{"formula": "P in place of one Ru atom 0.7 Å below the Ru(10-10) surface", "case": "P relaxes off the site", "xc": "r2SCAN+rVV10 on rescaled rev-vdW-DF2 geometries", "remark": "the same calculation in rev-vdW-DF2 missed its lab check on pure metals", "P-on-Ru defect formation energy E_f (chemical potentials: gas-phase PH3 − 3/2 H2 for P, elemental solid for Ru) [eV]": -1.55, "segregation energy ΔE_seg referenced to a like site 4.6 Å beneath the surface (negative values favour this site) [eV]": -2.02}
{"formula": "MoCpN(CO)2 adsorbed on Mo(110)", "xc": "rev-vdW-DF2", "adsorbate net charge from Bader charge analysis [e]": -2.79, "ΔΦ upon adsorption (1 adsorbate per 1.75 nm²) [eV]": -0.55, "highest harmonic vibrational frequency of the adsorbate [cm^-1]": 3161}
{"formula": "wurtzite Al0.75Sc0.25N with B on 8.33% of the cation sites", "case": "(0001) film at +1% biaxial strain, one quasi-random Al32Sc12B4N48 cell, lowest unconstrained path found for polarization reversal in 48 formula units", "xc": "r2SCAN", "remark": "not checked against measurements", "energy barrier for polarization reversal [meV per formula unit]": 52.2}
{"formula": "Ag interstitial in hydrogenated amorphous silicon (a-Si:H, 10 at.% H)", "case": "in charge state 0, mean value across supercells", "xc": "HSE06 on r2SCAN geometries", "remark": "not checked against measurements; a learned potential made the glass; charge or spin leaves the guest in some cells; a saddle is unconfirmed; an electronic state is unsure", "energy barrier to migrate 10 Å from the most stable site [eV]": 1.44}
{"formula": "Ir", "sg": "Fm-3m", "case": "Na migration by the vacancy mechanism, on Ir's site, paired with a vacancy of Ir", "xc": "r2SCAN", "remark": "not checked against measurements", "3D migration barrier [eV]": 2.47, "highest saddle-point energy for solute jumps, relative to the most stable solute–vacancy pair [eV]": 0.61, "vacancy–solute binding energy, positive for attraction [eV]": 0.02}
{"formula": "near-interface Ge dangling bond with three Ge back-bonds at Al2O3/Ge(001)", "case": "0.7 Å into the Ge from interface 1, the upper (001) face of Ge against Al2O3, total charge +1, reaction: Ge-H + H on an anion → bare Ge + H2", "xc": "r2SCAN + harmonic transition-state theory", "remark": "one path at one site in one model; an end point may not be fully relaxed; only H's modes are counted; no tunnelling; not checked against measurements", "factor by which the reverse reaction is faster with hydrogen than with deuterium at 125 °C": 1.7, "factor by which the reverse reaction is faster with hydrogen than with deuterium at 400 °C": 1.8}
{"formula": "the product complex of the gas-phase ligand exchange Si(CH3)4 + BH3 → SiH(CH3)3 + BH2CH3", "case": "singlet", "xc": "ωB97X-D3(BJ)", "r(B–C) for the bond made in the reaction [Å]": 1.60, "Mayer bond index of the B-C bond that the reaction creates": 1.15}
{"formula": "electron-impact cracking of SiClI2 gas to SiI2⁺ + Cl + 2e⁻", "xc": "PBE0-D3(BJ)//ωB97X-D3(BJ)", "remark": "not checked against measurements", "thermochemical threshold at 0 K [eV]": 11.66}
{"formula": "GaAs", "sg": "F-43m", "case": "interstitial Ni at the As core of the 30° Shockley partial, Burgers vector 1/6⟨112⟩, line along ⟨110⟩, glide plane (111), core structure: glide set, with its core atoms paired along the line, one defect per 16.0 Å of line", "xc": "HSE06 on r2SCAN geometries", "remark": "the same calculation in r2SCAN missed its lab check in Si", "defect–dislocation binding energy for q = 0, positive for attraction [eV]": 0.43}
{"formula": "monoclinic HfZrO4 (hafnium zirconium oxide)", "sg": "Pc", "case": "N at an interstitial site, polar orthorhombic phase, Hf and Zr in alternate (001) planes, charge 0, spin 1/2, about C1 symmetry, nucleus: N with 1 O at 1.34 Å, 1 Hf at 2.11 Å and 2 Zr at 2.12 to 2.89 Å, part of the defect and with the most spin", "xc": "HSE06", "¹⁴N isotropic hyperfine coupling constant [MHz]": 25.4, "nitrogen-14 anisotropic hyperfine parameter (A∥ − a)/2 [MHz]": 37.3, "C_Q(¹⁴N) [MHz]": -6.17, "electric field gradient asymmetry parameter": 0.57, "Voronoi atomic spin population ρ [electrons]": 0.696, "spin-up minus spin-down s occupation in the atom's PAW sphere [electrons]": 0.018}
{"formula": "clean α-Al2O3(0001)", "case": "Al atom (in CH3Al; bonded to C, and to 3 O of the surface) of reacted AlMe3 (split into CH3Al (on O) and 2 × CH3 (on Al)), adsorbed at a surface density of 0.73 × 10¹⁴ per cm²", "xc": "r2SCAN ΔSCF on r2SCAN+rVV10 geometries", "remark": "its lab check passed, but had no case like this; other products may be lower", "Al 2p3/2 binding energy shift relative to the substrate peak [eV]": 0.17, "initial-state contribution to the Al 2p3/2 core-level shift relative to the substrate peak [eV]": -0.06, "screening component of the substrate-referenced aluminum 2p3/2 binding-energy shift [eV]": 0.23}
{"formula": "LiF(100) facet", "case": "reaction Li(py)* + F* → Li vacancy + LiF(py)(g) (py = pyridine) at a top Li atom (originally bonded to 5 F), surface unit cell of 1.18 nm²", "xc": "ωB97M-V//r2SCAN+rVV10", "remark": "not checked against measurements", "desorption energy (E_des) of the etch product [eV]": 3.61}
{"formula": "P/Ni(111) adlayer system with atomic P", "case": "0.85 nm² surface supercell", "xc": "r2SCAN+rVV10//rev-vdW-DF2", "remark": "not checked against measurements", "average formation energy per adsorbate at a coverage of 1.2 nm⁻², relative to gas-phase PH3 and H2 [eV]": -1.59, "average formation energy per adsorbate at a coverage of 4.7 nm⁻², relative to gas-phase PH3 and H2 [eV]": -1.59, "average formation energy per adsorbate at a coverage of 7.1 nm⁻², relative to gas-phase PH3 and H2 [eV]": -1.49, "average formation energy per adsorbate at a coverage of 9.4 nm⁻², relative to gas-phase PH3 and H2 [eV]": -1.36, "average formation energy per adsorbate at a coverage of 11.8 nm⁻², relative to gas-phase PH3 and H2 [eV]": -1.24, "average formation energy per adsorbate at a coverage of 14.2 nm⁻², relative to gas-phase PH3 and H2 [eV]": -1.08}
{"formula": "amorphous multicomponent oxide with In, Ga and Zn cations in a mole ratio of 1:1:2", "case": "O atom (neighbours Ga at 1.85 Å (which has 4 O), Zn at 2.05 Å (4 O), Zn at 2.07 Å (5 O), In at 2.23 Å (6 O); 2.41 Å from the defect) at interstitial H (charge 0; as H on metal; nearest metals Zn at 1.7 Å, Ga at 2.0 Å, Zn at 2.3 Å, Ga at 2.5 Å and Ga at 3.4 Å)", "xc": "HSE06 on r2SCAN geometries", "remark": "a learned potential made the glass; the structure isn't a minimum in HSE06; this form is never the stable one in HSE06", "¹⁷O a_iso [MHz]": -30.9, "oxygen-17 principal hyperfine parameter A of smallest magnitude [MHz]": -15.3, "¹⁷O hyperfine tensor eigenvalue of second-largest magnitude [MHz]": -15.5, "largest-magnitude principal value of the ¹⁷O hyperfine tensor [MHz]": -62.0}
{"formula": "Al(NMe2)3 adsorbed on bare Cu(111)", "case": "molecular adsorption, coverage 0.67 nm⁻²", "xc": "r2SCAN+rVV10", "Q_Bader(adsorbate), net [e]": 0.20, "ΔΦ_ads [eV]": -0.86}
{"formula": "the gas-phase dissociation GeMe2 → GeMe + CH3", "xc": "ωB97M-V//ωB97X-D3(BJ)", "remark": "not checked against measurements; a structure keeps a stray imaginary mode", "BDE at 0 K [eV]": 2.73}
{"formula": "dissociation step *Rh(CH2CHCH2)(CO)2 → *Rh(CH2CHCH2)(CO) + *CO on the (110) facet of RhAl terminated by both Al and Rh", "xc": "optB88-vdW//rev-vdW-DF2", "remark": "this method puts whole depositions too far uphill", "Δ_rE for separately adsorbed species [eV]": -0.42}
{"formula": "gaseous BMe(OMe)", "case": "name: methoxo(methyl)boron", "xc": "ωB97M-V//ωB97X-D3(BJ)", "ΔE_relax (cation, neutral geometry → cation geometry) [eV]": -1.70}
{"formula": "ZnO:Si (P6₃mc) with [Si] = 5.9×10²⁰ cm⁻³ (1.39% of Zn sites)", "case": "neutral dopants in a periodic supercell, undoped r2SCAN lattice parameters, without SOC", "xc": "TASK on r2SCAN geometries", "remark": "not checked against measurements", "E_F − E_CBM [eV]": 1.149}
{"formula": "the reaction CH3CH(CH2)CH3* → CH3C(CH2)CH3* + H* on Al/Sc-terminated Al3Sc(111)", "xc": "harmonic transition-state theory on rev-vdW-DF2", "remark": "this method missed its lab check on barriers", "log10 k_fwd (s⁻¹) at 200 °C": 7.8, "log10 k_fwd (s⁻¹) at 300 °C": 8.8, "log10 k_fwd (s⁻¹) at 400 °C": 9.5, "log10 of the site-normalized backward rate constant in s⁻¹ at unit coverages, 300 °C": 8.2}
{"formula": "bare Ru(0001) versus methylated amorphous SiO2 (a model of SiOCH), with 2.8 Si-CH3 and 1.4 OH per nm²", "case": "initial uptake of (2,4-dimethylpentadienyl)(ethylcyclopentadienyl)ruthenium after the inhibitor bis(dimethylamino)dimethylsilane (100 Pa; a layer with a one-molecule gap in each cell wherever it stays, which leaves SiOCH with none), precursor at 10 Pa", "xc": "transition-state theory on rev-vdW-DF2//r2SCAN+rVV10 (no better than guessing on published processes)", "remark": "this method missed its lab check on sticking probabilities; first steps on ideal surfaces, not a film's selectivity; one patch of a glass that a learned potential made; the limits are for a further step that takes 1 s or no time; the slab may have a lower form; this approach missed its lab check on selectivity; uptake on Ru(0001) may be too high; uptake on SiOCH may be too low", "lower limit of the common logarithm of the Ru(0001)-to-SiOCH uptake-rate ratio at 150 °C": 11.8, "upper limit of the common logarithm of the uptake rate on Ru(0001) divided by that on SiOCH, 150 °C": 13.3}
{"formula": "gaseous TaEtCl4", "case": "name: tetrachloro(ethyl)tantalum", "xc": "binary-encounter-Bethe (BEB) theory on Hartree-Fock orbitals with an ωB97M-V threshold", "remark": "not checked against measurements; Hartree-Fock's electronic state may differ from DFT's", "k_ion (Maxwellian electrons, k_BT = 2 eV) [m³/s]": 2.8e-16, "k_ion (Maxwellian electrons, k_BT = 3 eV) [m³/s]": 2.9e-15, "k_ion (Maxwellian electrons, k_BT = 5 eV) [m³/s]": 2.3e-14, "k_ion (Maxwellian electrons, k_BT = 10 eV) [m³/s]": 1.4e-13}
{"formula": "amorphous In-Ga-Zn oxide (In:Ga:Zn = 2:3:1)", "case": "H atom (no metal; nearest O at 2.27 and 2.44 Å; H at 0.748 Å) at an O vacancy holding two H (charge +1; as H2; the missing O was bonded to 1 In, 2 Ga and 1 Zn; nearest metals Ga at 2.1 Å, Ga at 2.3 Å, In at 2.4 Å, Zn at 2.8 Å and Ga at 3.4 Å)", "xc": "r2SCAN", "remark": "not checked against measurements; a learned potential made the glass; this form is never the stable one in HSE06", "¹H isotropic hyperfine coupling constant [MHz]": 20.9, "principal value of A(¹H) with the smallest magnitude [MHz]": 18.2, "¹H hyperfine interaction along the principal axis of second-strongest coupling [MHz]": 20.7, "strongest principal hyperfine coupling to the hydrogen-1 nucleus [MHz]": 23.9}
{"formula": "amorphous multicomponent oxide with In, Ga and Zn cations in a mole ratio of 4:2:3", "case": "O atom (of a hydroxyl; neighbours Zn at 2.02 Å (which has 4 O), In at 2.29 Å (6 O), Zn at 2.32 Å (5 O); H at 0.970 Å; 0.97 Å from the defect) at interstitial H (charge +1; as a hydroxyl; nearest metals Zn at 2.3 Å, Zn at 2.6 Å, Zn at 2.7 Å, In at 2.8 Å and In at 2.8 Å)", "xc": "r2SCAN", "remark": "not checked against measurements; a learned potential made the glass; without the cell's charged background, about 0.2 eV higher per unit of positive charge; with the core hole its sign may differ", "initial-state chemical shift of the O 1s binding energy from its mean in the defect-free film [eV]": 1.15, "initial-state contribution to the O 1s binding energy shift, referenced to the same atom with no defect present [eV]": 1.72}
{"formula": "orthorhombic TiSi2 (titanium silicide)", "sg": "Fddd", "case": "Li at an interstitial site", "xc": "r2SCAN", "remark": "not checked against measurements", "E_sol(Li) vs. bulk Li [eV]": 2.46}
{"formula": "gas-phase oxidative addition Rh(hfac)(CO)2 + H2 → RhH2(hfac)(CO)2", "case": "hfac: hexafluoroacetylacetonate", "xc": "r2SCAN-D4//ωB97X-D3(BJ)", "remark": "the same calculation in ωB97M-V missed its lab check on transition metals' reaction enthalpies", "H(products) − H(reactants) at 298 K [kJ/mol]": 38.1}
{"formula": "Σ75 (7-51)[11-2] symmetric tilt grain boundary in fluorite NiSi2", "xc": "r2SCAN", "remark": "a lower structure may exist; may depend on the cell's size", "smallest distance between two Ni atoms [Å]": 2.53, "closest Ni-Si approach [Å]": 2.19, "smallest distance between two Si atoms [Å]": 2.29}
{"formula": "non-crystalline In-Zn oxide of metal composition In:Zn = 1:1", "case": "Zn atom (bonded to 4 O at 1.95 to 2.02 Å), quenched sample no. 2, free of defects", "xc": "HSE06 on r2SCAN geometries", "remark": "such values missed their lab check; a learned potential made the glass; the sign means little, as η is near 1", "⁶⁷Zn quadrupole coupling C_Q (eQV_zz/h) [MHz]": -15.0}
{"formula": "methylated amorphous SiO2 with 2.8 × 10¹⁴ Si-CH3/cm² and 1.4 × 10¹⁴ OH/cm² (SiOCH model)", "case": "reaction tBuCOOH → O2CtBu* + H* (by O-H scission, opening one of the surface's Si-O bonds; tBuCOOH = pivalic acid), 1.45 nm² supercell, gas pressure 10 Pa", "xc": "transition-state theory on optB88-vdW//r2SCAN+rVV10", "remark": "r2SCAN+rVV10 missed its lab check on sticking probabilities; one patch of a glass that a learned potential made; the product can fall back, so it assumes a further step that takes 1 s; the slab may have a lower form; with estimated vibrations", "log10 of the net turnover frequency in s⁻¹ at 150 °C, neglecting competing reactions": -4.6, "log10 of the net turnover frequency in s⁻¹ at 250 °C, neglecting competing reactions": -6.5, "log10 of the net turnover frequency in s⁻¹ at 350 °C, neglecting competing reactions": -7.7, "log10 of the net turnover frequency in s⁻¹ at 450 °C, neglecting competing reactions": -8.7}
{"formula": "trigonal V2N (vanadium nitride)", "sg": "P-31m", "case": "Al solute, Δμ_i ≤ 0 and vacancy E_f ≥ 0 as the only bounds on the rich limits, no limits from other compounds", "xc": "RPBE on r2SCAN geometries", "remark": "the same calculation in r2SCAN missed its lab check", "equilibrium activation energy for diffusion by the V vacancy mechanism, relative to its most stable site (V-rich limit) [eV]": 4.86, "equilibrium activation energy Q for diffusion via V vacancies in the N-rich limit, measured from its lowest-energy site [eV]": 3.59}
{"formula": "zinc-blende-type AlN alloyed with Ca and Si at cation fractions of 8.33% and 8.33%, respectively", "case": "σ = 0, single SQS configuration, Al40Ca4Si4N48", "xc": "LDA", "remark": "not checked against measurements", "energy relative to the wurtzite phase [meV per formula unit]": 27.1}
{"formula": "reaction AlH2(iPr-amd)* → AlH(iPr-amd)* + H* on Co(0001)", "case": "iPr-amd: N,N'-diisopropylacetamidinate", "xc": "RPBE//rev-vdW-DF2", "remark": "this method puts whole depositions too far uphill", "Δ_rE for separately adsorbed species [eV]": 0.86}